Within r2SCAN, vacancy-mediated bismuth diffusion in pentatitanium trisilicide (Ti$_5$Si$_3$) (space group #193) (occupying the Ti lattice site, associated with a missing Ti atom) is found to have a transition-state bismuth magnetic moment of 0 μ_B, a relaxation volume ΔV$_{rel}$ at the transition state of 12.7 Å^3, a minimum Bi-Si distance at the transition state of 2.69 angstrom and a minimum Bi-Ti distance at the transition state of 2.76 angstrom.